Crystal & Space group & Method & Mean interband ε2 from 800 to 2500 nm \\
\hline
B2EuIr2LaN2 & P4mm & r²SCAN & 19 \\
AlAu6Sn & C2/m & r²SCAN & 54 \\
Au5Cu3 & P4/mmm & r²SCAN & 13 \\
BiCaPt & Pnma & r²SCAN & 17 \\
Cu3InSn4Sr2 & P-4m2 & r²SCAN & 18 \\
IrLa2Pt3Si4 & P-4m2 & r²SCAN & 24 \\
Ir2La2Mg & Immm & r²SCAN & 25 \\
Sb3Si3Zr10 & P-62m & r²SCAN & 33 \\
HIPaSe & R3m & r2SCAN+rVV10 & 2.2 \\
La6Si2AsI3 & C2/m & r2SCAN+rVV10 & 8.0 \\
CTaV & P3m1 & r²SCAN & 40 \\
PdAu2Zn & I4/mmm & r²SCAN & 17 \\
MnNNi2Pd & P4/mmm & r²SCAN & 25 \\
La2Rh5Zn12 & R-3m & r²SCAN & 52 \\
CuPd4Sn & C2/m & r²SCAN & 27 \\
CaNbRh2 & P4/mmm & r²SCAN & 28 \\
DyRhIn & P-62m & r²SCAN & 46 \\
Rh2Zn4GeSi & P-6m2 & r²SCAN & 12 \\
GeRhY & Pnma & r²SCAN & 28 \\
Ag2Au3Ba & Cmcm & r²SCAN & 28 \\
Cu2MoPt9 & P4/mmm & r²SCAN & 77 \\
ScHfRu2 & P4/mmm & r²SCAN & 10 \\
CoRh2Zn & P4/mmm & r²SCAN & 37 \\
Ir2Zr & I41/amd & r²SCAN & 31 \\
PdPtGe2 & P21/m & r²SCAN & 28 \\
Ti2C & P-3m1 & r²SCAN & 24 \\
AlHf2Ta & P4/mmm & r²SCAN & 39 \\
La3Rh4Sn4 & Immm & r²SCAN & 29 \\
FrAmTe2 & R-3m & r2SCAN+rVV10 & 1.9 \\
Hf4NbC5 & R-3m & r²SCAN & 19 \\
GeS3Sc4 & I4/mmm & r²SCAN & 5.9 \\
Pd6Pt2Ge & P-1 & r²SCAN & 64 \\